Computed values

Within DFT-PBEsol, a 4-atom Ag cluster on monolayer MoSe2 (lowest form found, unreacted with the surface) (remark: the same calculation in r2SCAN+rVV10 missed its lab check; the program warned about an electronic state) is found to have an energy to detach one atom as an isolated adatom of 1.34 eV.